At the PBEsol level, Ar on Mo's site at the 1/2⟨111⟩ screw dislocation in Mo [Im-3m] (Burgers vector 1/2⟨111⟩, line along ⟨111⟩, one defect per 8.1 Å of line) shows a distance from Ar to its nearest atom (at the core) of 2.56 Å, a Löwdin charge of Ar (at the core) of 0.42 e, a distance of its best site from the core's centre of 1.3 Å and an excess Voronoi volume of its best site in the clean core of 3.3 %.